DFT results

At the GFN1-xTB (tight binding) level, W3ZrSe8 (space group P-6m2) shows a bulk modulus of 52 GPa. According to GFN1-xTB (tight binding), face-centered cubic Ti has a bulk modulus of 155 GPa. Measurements on Ti (phase not stated) find a bulk modulus of 109.5 GPa (80 K).